Computed values

According to PET-OMat-S (machine-learned potential), the rhombohedral ordered PbS0.5Se0.5(11-20) surface [R-3m, #166] (slab thickness = 8.5 Å) has a surface energy of 0.24 J m-2.
According to PET-OMat-S (machine-learned potential), hexagonal Ca3Ag3PSb2 [P-6, #174] has a ΔHf of -0.70 eV/atom.
According to PBEsol, a substitutional Zr impurity at the Fe site in cubic FePb2TaO6 [Fm-3m, #225] (substituted fraction x = 1/4) has a computed highest occupied to lowest unoccupied eigenvalue gap of 0.000 eV and a computed max. energy gap near EF of 0.203 eV.
At the PW91 level, the trigonal ordered ZnSe0.5Te0.5(11-20) surface [P3m1, #156] (slab thickness = 4.1 Å) (remark: doubtful: it includes the strain energy of another functional's geometry) shows a surface energy of 0.24 J m-2.